DFT results

Ta2VPt (space group Ama2) | r2SCAN meta-GGA | d(log moment)/d(log volume): 2.90 | inverse volume compressibility: 227 GPa
Mn1 Pt3 (space group Cmmm) | r2SCAN meta-GGA | d(log moment)/d(log volume): 0.38 | inverse volume compressibility: 224 GPa
Mn1 O8 Sb2 Sn1 (space group Cmmm) | r2SCAN+U | d(log moment)/d(log volume): 0.04 | inverse volume compressibility: 178 GPa
FeIr5 (space group P2/m) | r2SCAN meta-GGA | d(log moment)/d(log volume): 0.76 | inverse volume compressibility: 329 GPa